We ran r²SCAN+SOC on rock-salt SnAs (space group Fm-3m) (remark: not checked against measurements; the phonons aren't converged) and found that its ρ₀ × λ, isotropic constant electron mean free path is 9.63 ×10⁻¹⁶ Ω m².

We ran ωB97M-V/SMD//B3LYP-D4 on aqueous acid attack by H3O⁺ on cluster-modeled SiO2 (Si(OSiH3)3-OH) with hydrolytic Si-O bond rupture (plus 3 explicit H2O, etchant conc. 1 M, proceeding associatively) (remark: this method missed its lab check; probably too high, as the hydronium must stay beside the bond) and found that its free energy of the pre-reaction complex with respect to the isolated reactants at 25 °C is 37.0 kJ/mol, its Gibbs free energy of the intermediate (adduct) relative to the separated reactants at 25 °C is 72.8 kJ/mol, its Gibbs free energy change ΔG on going from the separated reactants to the second TS (Si–O scission) at 25 °C is 77.3 kJ/mol and its G_rel of the product complex (25 °C, reference: infinitely separated reactants) is 38.6 kJ/mol.

When an O atom (bonded to 4 Ga; to 3 Ga without the defect; 2.48 Å from the defect) at an O vacancy (charge 0; the missing O was bonded to 3 Ga; nearest metals Ga at 1.4 Å, Ga at 1.5 Å, Ga at 2.3 Å, Ga at 2.7 Å and Ga at 3.4 Å) in amorphous In-Ga oxide (In:Ga = 1:5) is calculated with LAK on r²SCAN geometries (remark: such values missed their lab check; a learned potential made the glass; includes a lasting rearrangement of the glass), the ¹⁷O quadrupolar coupling constant C_Q is -3.62 MHz.

When the loss of one H atom from adsorbed AlHCl to the Al/Ni-terminated NiAl(110) surface, leaving AlCl* and H* is calculated with harmonic transition-state theory on rev-vdW-DF2 (remark: this method missed its lab check on barriers), the base-10 logarithm of the forward reaction rate constant in s⁻¹ at 200 °C is 12.8, the base-10 logarithm of the forward reaction rate constant in s⁻¹ at 300 °C is 12.8, the base-10 logarithm of the forward reaction rate constant in s⁻¹ at 400 °C is 12.9 and the log10 of the reverse rate coefficient in s⁻¹ per surface site at 300 °C, for unit coverages of the reacting species is 11.3.

We ran r²SCAN+rVV10 on the reaction Si(nBu)(OH)3 → Si(nBu)(OH)2* + OH* (Si(nBu)(OH)3 = butyltrihydroxysilane) on bare TiN(100) slab (supercell area of 1.16 nm²) and found that its atoms-in-molecules (AIM) charge of the reacting Si atom at the transition state is 3.15 e and its atoms-in-molecules (AIM) charge of the reacting O atom at the transition state is -1.30 e.

When the reaction H* + H* → H2(g) (recombinative desorption) at neighbouring atoms of two dimers in one row (Si-H and Si-H) on H-covered Si0.5Ge0.5(001)-2×1 (surface supercell of 2.46 nm²) is calculated with HSE06-D3(BJ)//r²SCAN+rVV10 (remark: r2SCAN+rVV10 missed its lab check on barriers; one random arrangement of the alloy), the activation energy is 2.34 eV, the activation energy of the reverse reaction starting from the adsorbed products is 0.05 eV and the overall activation energy, largest rise from any state to a later one, with desorption included is 2.36 eV.

When one As atom filling a single Si vacancy in the uppermost plane of the Ni/Si-terminated NiSi (010) facet (lattice constants ordered b < a < c) is calculated with rev-vdW-DF2 (remark: this method missed its lab check on pure metals), the reaction energy of As-for-Si substitution by AsH3 gas, with 3/2 H2(g) and solid Si as by-products is -1.26 eV and the E_seg (vs. equivalent site 5.0 Å deep, negative when this site is preferred) is -1.14 eV.

We ran RPBE on hcp Ru Σ7 (21-30)[0001] symmetrical tilt grain boundary with Re impurity (one segregated atom for every 0.61 nm² of boundary) (remark: the same calculation in r2SCAN missed its lab check) and found that its segregation energy at the most stable site, relative to a substitutional site in bulk Ru (negative = favorable segregation) is -0.13 eV.

We ran scalar-relativistic Hartree-Fock on an isolated pair of neutral Cr and Ir atoms (lowest electronic state found, relative to the separate atoms) (remark: not checked against measurements) and found that its energy relative to the separated atoms at R = 0.3 Å is 10219.0 eV, its energy relative to the separated atoms at R = 0.35 Å is 6804.0 eV, its energy relative to the separated atoms at R = 0.4 Å is 4627.3 eV, its energy relative to the separated atoms at R = 0.45 Å is 3236.1 eV, its energy relative to the separated atoms at R = 0.5 Å is 2328.4 eV and its energy relative to the separated atoms at R = 0.6 Å is 1273.3 eV.

We ran r2SCAN on tetragonal HfO2:Ce (P42/nmc, Ce at 12.5% of cations) (epitaxially strained to the (001) plane of the polar phase at 0% biaxial strain, in its own lowest-energy orientation, single Hf28Ce4O64 SQS) (remark: not checked against measurements; the tetragonal cell is distorted, and is tetragonal only on average) and found that its shortest lattice parameter of the pseudocubic cell is 5.085 Å, its second-longest pseudocubic lattice parameter is 5.129 Å and its longest edge of the pseudocubic cell is 5.289 Å.

We ran r²SCAN on r²SCAN+rVV10 geometries on one triplet O2 molecule in fluorosilicate glass (SiOF) with 7% F (modelled as Si36F8O68) (at one cell's lowest site, centred 3 Å from the nearest atom of the undisturbed glass, closest contact O to O 3.08 Å) (remark: not checked against measurements; the glass is a bond-switching model; the search can miss sites where the gas takes an electron or reacts) and found that its gas insertion energy E_ins (w.r.t. the free gas, negative for binding) is -0.10 eV.

We ran r2SCAN on an O atom (bonded to 2 Ga and 1 Zn; 3.11 Å from the defect) at an O vacancy (charge +2; the missing O was bonded to 3 Ga and 1 Zn; nearest metals Ga at 2.1 Å, Ga at 2.3 Å, Ga at 2.8 Å, Zn at 2.9 Å and Ga at 3.1 Å) in amorphous gallium zinc oxide with an atomic Ga:Zn ratio of 5:1 (remark: such values missed their lab check; a learned potential made the glass; includes a lasting rearrangement of the glass; the sign means little, as η is near 1) and found that its ¹⁷O quadrupolar coupling constant C_Q is -6.13 MHz and its asymmetry parameter η of the electric field gradient tensor is 0.97.